First-principles data

Formula, Symmetry, System, Theory, Remark, Formation energy [eV]
Pd12Au3Bi, P4/mmm, "neutral Au vacancy (site 2 of 2), 32-atom cell, from the pure elements", rev-vdW-DF2, doubtful: it includes the strain energy of another functional's geometry, 1.5
Pt11In5, P2/m, "neutral Pt vacancy (site 3 of 7), 32-atom cell, Pt-rich", hybrid DFT (HSE06), doubtful: it includes the strain energy of another functional's geometry, 1.3
rhombohedral Cd7S3SeTe3, R3m, "V_{Cd}× center (site 7 of 7), 42-atom cell, from the pure elements", DFT (r2SCAN), -, 3.9
tetragonal Cs2NaNbOF5, I4mm, "V_{Cs}× center, 30-atom cell, from the pure elements", DFT (PBEsol), -, 1.0
Ru2CoNi3Al6, P3m1, "neutral Co vacancy, 48-atom cell, from the pure elements", DFT (PBEsol), -, 1.3
Au2InSn3, P-6m2, "neutral Sn-on-In antisite, 36-atom cell, from the pure elements", DFT (PBEsol), doubtful, -0.2
tetragonal NbCuAl, I4mm, "H_{i}× center, 27-atom cell, from the pure elements", r²SCAN+SOC, -, 0.0
orthorhombic Mo3ReS6Se2, Pmm2, "S_{Se}× center, 24-atom cell, from the pure elements", SOGGA, doubtful: it includes the strain energy of another functional's geometry, -0.5
Fe9O10, P-1, "neutral O vacancy (site 4 of 5), 38-atom cell, Fe-rich", hybrid DFT (HSE06), not the ground state; doubtful: it includes the strain energy of another functional's geometry, 0.6
Ti10PdSb5, C2, "neutral Ti-on-Sb antisite (next to 2 Pd and 8 Ti), 32-atom cell, from the pure elements", r²SCAN+SOC, doubtful: it includes the strain energy of another functional's geometry, 1.6
monoclinic Mg5In2Ga, C2/m, "V_{Mg}× center (next to 4 Ga and 8 Mg), 32-atom cell, from the pure elements", DFT (LDA), doubtful: it includes the strain energy of another functional's geometry, 0.5
Bi2OS2, Cmc21, "neutral S vacancy (3-fold site), 30-atom cell, from the pure elements", MACE-MPA-0 (machine-learned potential), doubtful: it relaxed to a cell whose proportions differ from the given one's by over 8%, 1.7